Computed values

At the LAK on r2SCAN geometries level, an O atom (bonded to 3 In, 1 Ga and 1 Zn; 2.75 Å from the defect) at interstitial H (charge -1; as a hydroxyl; nearest metals Zn at 2.5 Å, Zn at 2.6 Å, In at 2.6 Å, In at 2.8 Å and Ga at 2.9 Å) in InGaZnO₄ in the amorphous state (remark: such values missed their lab check; a learned potential made the glass; metals trap two of the electrons, and in HSE06 such forms are almost never as stable as charge +1; includes a lasting rearrangement of the glass; the sign means little, as η is near 1) shows a nuclear quadrupole coupling constant C_Q of ¹⁷O of -1.77 MHz. According to r2SCAN+rVV10, 12.5 cat.% Gd + 6.25 cat.% Ce co-doped tetragonal ZrO₂ (P42/nmc) with compensating O vacancies on 3.12% of O sites (zero stress, one Zr₂₆Gd₄Ce₂O₆₂ special quasirandom structure (SQS)) (remark: this method missed its lab check; the tetragonal cell is distorted, and is tetragonal only on average) has an orientationally averaged static dielectric constant, clamped cell of 34.2, a lowest principal low-frequency permittivity at constant strain, electronic plus ionic of 25.7, an intermediate principal component of the static permittivity tensor (clamped) of 33.7 and a largest principal low-frequency dielectric constant, clamped (fixed strain) of 43.2. At the DFT-HSE06 level, titanium replacing hafnium in m-hafnium(IV) oxide (lowest-energy structure taken separately for each charge) (remark: not checked against measurements) shows a V_rel (q = 0) of -5.1 Å3, a strain derivative of the formation energy in charge state 0 under tensile biaxial strain in the (001) plane of 109 meV/% and a strain derivative of the defect formation energy under uniaxial tension along [100], charge state 0 of 32 meV/%. At the HSE06+rVV10 on r2SCAN+rVV10 geometries level, Ti adatom on a free-standing 1T-TiS₂ monolayer with a nearest-neighbour S divacancy across the layer, one vacancy in the top and one in the bottom face (remark: not checked against measurements; the empty opening is metastable; a trap on the path costs more to leave) shows an Eb for penetration through the sheet, from the landing site of 0.55 eV. According to r2SCAN on r2SCAN+rVV10 geometries, one Ne atom in amorphous TiO2 (at one cell's lowest site, centred 2.27 Å from the nearest atom of the undisturbed glass, closest contact Ne to O 2.43 Å) (remark: not checked against measurements; a learned potential made the glass) has a ΔE_sol (free gas → dissolved state, negative if exothermic) of 0.36 eV. According to transition-state theory on r2SCAN+rVV10, the reaction MoO2Cl2 → MoOCl2* + O* at a full inhibitor layer of pyrrole (bound by pyrrole → C4H4N* + ½ H2; 4.6 per nm²) on clean Mo(110) (1.54 nm² slab cell, gas phase at 10 Pa) (remark: not checked against measurements; from a constrained structure, not a true saddle; the adsorbed precursor is ionized, so this holds only at about one per cell; the inhibitors move aside, over an unknown barrier; the top may be a constrained point on the way into the layer; with estimated vibrations) has an Arrhenius activation energy Ea with the adsorbed state as initial state, T = 400 °C of 0.31 eV, a log10 of the prefactor of the reaction from the adsorbed state in s⁻¹ at 400 °C of 11.8, a decadic logarithm of the rate coefficient in s⁻¹ for reaction out of the adsorbed state at 400 °C of 9.5 and a log10 of the forward rate per site in s⁻¹ at 400 °C, ignoring the reverse reaction of 2.2. According to ωB97M-V//ωB97X-D3(BJ), gaseous W(OH)3⁺ (singlet, cation of: trihydroxotungsten) has a ΔE_elec(triplet − singlet) of 0.45 eV. According to r2SCAN ΔSCF on r2SCAN+rVV10 geometries, an N atom (bonded to 3 H, and to Ru of the surface) of intact adsorbed NH3 on Ru(0001) with a quarter monolayer of atomic oxygen adsorbed at hcp hollows in a (2×2) arrangement (adsorbate coverage of 0.99 per nm²) (remark: not checked against measurements) has a shift in N 1s core ionisation energy (binding energy plus adsorbate-free surface work function) relative to nitrogen attached to 3 H in NH₃ gas of -0.20 eV, an initial-state N 1s CLS vs N bonded to 3 H in NH₃(g), after adding Φ of the adsorbate-free surface of 3.08 eV and a screening contribution to the N 1s binding energy shift with respect to N bound to 3 H in gaseous NH₃, with the work function of the adsorbate-free surface added of -3.28 eV. According to PBEsol on rescaled r2SCAN geometries, N at a vacancy trap on the Si sublattice of trinickel silicide (Ni₃Si) (space group Pm3̄m, No. 221) (1 Si and 4 Ni around the N atom, energy to form the vacancy counted, N₂ gas as the N source, removed Si placed in a pure Si reservoir) (remark: not checked against measurements) has a solution energy without ZPE correction of 4.72 eV and an impurity solution energy after r2SCAN zero-point correction of 4.75 eV. At the DFT-HSE06 level, silicon replacing nitrogen in aluminium nitride (AlN) (lowest-energy structure taken separately for each charge) (remark: not checked against measurements) shows a ΔE_form at ε_vol = -1.5% (hydrostatic), q = +1, EF at VBM of 327 meV, a ΔE_form at ε_vol = +1.5% (hydrostatic), q = +1, EF at VBM of -321 meV, a ΔE_form (-2% biaxial strain, (001) plane, q = +1, EF at VBM) of 346 meV, a ΔE_form (+2% biaxial strain, (001) plane, q = +1, EF at VBM) of -571 meV, a ΔE_form (-1% strain, uniaxial stress ∥ [100], q = +1, EF at VBM, most stable orientation) of 44 meV and a ΔE_form (+1% strain, uniaxial stress ∥ [100], q = +1, EF at VBM, most stable orientation) of -137 meV. At the DFT-HSE06 level, a complex of an interstitial cobalt atom and indium at a substitutional site in elemental silicon (Si) (lowest-energy structure taken separately for each charge) shows a V_rel (q = 0) of 14.7 Å3, a strain derivative of the formation energy in charge state 0 under tensile biaxial strain in the (001) plane of -113 meV/%, a strain sensitivity of the defect formation energy under [110] uniaxial tensile stress, signed minimum over orientations (q = 0) of -66 meV/% and a rate of change of the formation energy with uniaxial-stress tensile strain along [110], q = 0, highest value over orientations of -40 meV/%. At the rev-vdW-DF2 level, a bilayer of α-In2Se3 (fourfold side down) in AbBcA CbBaC stacking (sites lettered from the bottom, anions in capitals) (remark: not checked against measurements; rough, as the gap is nearly or fully closed; a layer's own planes slip at some shifts, so it may keep its form only by symmetry; sensitive to the choice of valence shells) shows an energy relative to AbBcA BaAcB stacking of -1.46 meV per unit cell and an interlayer gap Δz between the interfacial atomic planes of 2.967 Å. At the r2SCAN+rVV10//rev-vdW-DF2 level, SiH2I2 adsorbed on Si-terminated PtSi(011) (axes b < a < c) (remark: the same calculation in rev-vdW-DF2 missed its lab check on binding energies) shows a free energy of adsorption with harmonic vibrational contributions at 200 °C and 10 Pa of 0.64 eV, a free energy of adsorption with harmonic vibrational contributions at 300 °C and 10 Pa of 0.89 eV and a free energy of adsorption with harmonic vibrational contributions at 400 °C and 10 Pa of 1.15 eV. According to scalar-relativistic ωB97M-V, the isolated neutral Mg–Y diatomic system (lowest-energy state found, zero impact parameter, as a function of c.m. collision energy) (remark: not checked against measurements) has a distance of closest approach at 1000 eV of 0.4956 Å and a distance of closest approach at 3000 eV of 0.323 Å. At the B3LYP-D4/C-PCM level, the second transition state in the aqueous oxidation of the Ge-Si bond of GeHF2-SiH3 (a cluster model of SiGe) by peracetic acid (3 further explicit waters, etchant at 1 mol/L, multistep oxidation; at this point: 2 Ge-O bonds form, Ge-Si breaks, O-O breaks and 2 H transfers) shows a length of the Ge–Si bond to the leaving group of 2.548 Å and a modulus of the imaginary frequency ωi of 173 1/cm. According to PBEsol on HSE06 geometries, As on Si's site next to interstitial H in α-quartz SiO2 (space group P3221) (charge +1, spin 1/2, about C1 symmetry, nucleus: Si with 4 O at 1.60 to 1.65 Å, 3.19 Å from the atom with the most spin) (remark: this charge is never the stable one; the isotropic part lacks core polarization) has an isotropic part of the ²⁹Si hyperfine tensor of -17.5 MHz and a ²⁹Si anisotropic hyperfine parameter b (with A∥ = a + 2b) of -1.53 MHz. At the r2SCAN+rVV10 with HSE06 band edges level, an interstitial hydrogen atom in 2H-molybdenum(IV) selenide (remark: a charge may not be stable; not checked against measurements) shows a charge-state transition level (0/1−) referenced to the VBM of 1.33 eV and a charge-state transition level (0/1−) under the CBM of 0.06 eV. At the optB88-vdW//rev-vdW-DF2 level, the reaction TiCl4* + SiH3* → TiCl3* + SiH3Cl* on Si-terminated C49-TiSi2(021) (axes a < c < b) (remark: this method puts whole depositions too far uphill; the surface itself rearranges) shows a reaction energy relative to isolated adsorbed species, without coadsorbate interactions of -0.05 eV. According to r2SCAN+rVV10, the reaction Si-OH + HF → Si-F + H2O of one molecule with one Si-OH bond in SiO₂ glass with six Si atoms per OH group (represented by Si₃₆O₇₅H₆) (at one 1.61 Å bond picked as typical, with the attacked Si bonded to 4 O, and the leaving O to 1 H and 1 Si at an angle of 119° to the bond, at the transition state) (remark: the glass is a bond-switching model; a higher saddle may lie on the way) has a partial-Hessian imaginary frequency (remaining host atoms fixed) of 527 1/cm, a Si(attacked)–O(leaving) distance of 1.77 Å, a r(Si_attacked–F_molecule) of 1.96 Å, a distance between the F of the molecule and the transferred H of 1.24 Å and a distance between the leaving O and the transferred H of 1.14 Å. According to DFT-r2SCAN, a dangling bond on an In atom bonded to two P and one O, close to the interface of In-terminated InP(001) with Al₂O₃ (0.4 Å into the InP from interface 2, the lower cation-terminated (001) face of InP against Al2O3, total charge 0, reaction: among the atoms of In• + HF, a step that breaks In-O, In-O, Al-O and O-H and forms In-O, In-O, In-O and O-H) (remark: one path at one site in one model; not checked against measurements) has a ΔE_rxn (separated reactants → separated products) of 0.72 eV. According to r2SCAN+rVV10, B in place of Al at the 180° domain wall on (21-30) in wurtzite AlN (an IDB* with a kink every 2½ cells, whose step moves those kinks, at +2% biaxial strain across the polar axis, charge 0, one defect per 82 Å² of wall) (remark: not checked against measurements) has an E_bind (defect–wall, positive when attractive) of 0.145 eV and an absolute energy difference between the two domains of 0.000 eV. At the DFT-r2SCAN level, an O atom (neighbours Ga at 1.82 Å (which has 4 O), Ga at 1.83 Å (4 O), Zn at 2.06 Å (4 O); 3.9 Å from the defect) at an O vacancy (charge 0; the missing O was bonded to 1 In, 1 Ga and 1 Zn; nearest metals Zn at 1.7 Å, In at 2.0 Å, Ga at 2.6 Å, Zn at 3.2 Å and Ga at 3.6 Å) in amorphous In-Ga-Zn oxide (In:Ga:Zn = 1:3:2) (remark: such values missed their lab check; a learned potential made the glass) shows a nuclear quadrupole coupling constant C_Q of ¹⁷O of 4.43 MHz and an EFG asymmetry parameter η of 0.71. At the HISS level, a single F-for-O substitution in an amorphous oxide with cation composition In:Ga:Zn = 10:1:1 (fourfold O site in the pristine host, with Ga at 1.86 Å and In at 2.18, 2.24 and 2.28 Å) (remark: a learned potential made the glass; not checked against measurements; one site in one model; includes a lasting rearrangement of the glass) shows a charge-state transition level (1+/1−) under the CBM of -0.59 eV. At the PBE0-D3(BJ)//ωB97X-D3(BJ) level, the gas-phase dissociation InMe2(NSi2H6) → InMe(NSi2H6) + CH3 (remark: not checked against measurements) shows a D_0 of 2.61 eV. At the LAK ΔSCF on r2SCAN geometries level, an O atom (neighbours Ga at 1.89 Å (which has 4 O), Zn at 1.99 Å (4 O), In at 2.07 Å (5 O), Zn at 2.29 Å (5 O)) in amorphous mixed oxide of indium, gallium and zinc in the atomic proportions 1:1:2 (defect-free, melt-quenched sample 1) (remark: not checked against measurements; a learned potential made the glass) shows an O 1s core-level shift (CLS) from the mean O binding energy in the pristine film of 0.16 eV. According to B3LYP-D4/C-PCM, the third transition state in the aqueous cleavage of the B-N bond of B(OH)2-NHB(NH2)2 (a cluster model of boron nitride) by HF with H3O⁺ (3 further explicit waters, etchant at 1 mol/L, its parts already together, associative path; at this point: B-N breaks) has a length of the B–N bond to the leaving group of 2.067 Å and a modulus of the imaginary frequency ωi of 286 1/cm. According to binary-encounter-Bethe (BEB) theory on Hartree-Fock orbitals with an ωB97M-V threshold, gaseous InMe2(SH) (name: dimethyl(sulfanyl)indium) (remark: not checked against measurements) has a total ionisation cross section σ_ion for 70 eV electrons of 14.1 Å², a total ionisation cross section σ_ion for 100 eV electrons of 13.5 Å², a total ionisation cross section σ_ion for 200 eV electrons of 10.7 Å², a total ionisation cross section σ_ion for 500 eV electrons of 6.29 Å² and a total ionisation cross section σ_ion for 1000 eV electrons of 3.84 Å². At the r2SCAN with HSE06 band edges level, Sb on Sc's site in cubic Sc2O3 (space group Ia-3) (on the 8a site with 6 O neighbours at a mean 2.12 Å) (remark: such peaks were too low in GaN) shows an emission peak energy for radiative hole capture in charge state 0 of 1.84 eV. According to PBE0-D3(BJ)/SMD//B3LYP-D4, the aqueous cleavage of the P-O bond of PO(OH)2-OSi(OH)3 (a cluster model of phosphosilicate glass) by HF with H3O⁺ (3 further explicit waters, etchant at 1 mol/L, its parts already together, associative path) (remark: this method missed its lab check) has a free energy of the product complex with respect to the isolated reactants at 25 °C of -5.5 kJ mol⁻¹. At the DFT-HSE06 level, a missing hafnium atom in zircon-type hafnium(IV) silicate (overall spin moment 2 μB when the defect charge is +2, 1 μB when it is +1, metastable arrangement when it is +1) (remark: such values missed their lab check) shows a ħΩ (charge +2, +2/+1 configuration coordinate) of 34 meV, an energy released on relaxing charge state +1 from the equilibrium geometry of charge state +2 to its own of 1.27 eV, a Huang–Rhys factor in charge state +1, starting from the geometry of charge state +2 of 26, a ħΩ (charge +1, +2/+1 configuration coordinate) of 42 meV and a PL FWHM (0 K, electron capture, initial charge +2) of 0.48 eV. According to r2SCAN+rVV10//rev-vdW-DF2, surface decomposition of CH₃C* to CH₂C* + H* on the Si termination of Mo₃Si(110) (remark: not checked against measurements) has a reaction energy relative to isolated adsorbed species, without coadsorbate interactions of 0.27 eV. According to DFT-HSE06, V_O near the nitrided SiO₂/polar-face 4H-SiC interface (interface 2: nitrided SiO₂/4H-SiC(0001̄), C face, depth into amorphous SiO₂: 2.3 Å, site coordination: 2 Si) (remark: one site in one model; not converged with the cell's size; this method missed its lab check) has an effective correlation energy U for defect charge q = +1 of -0.83 eV.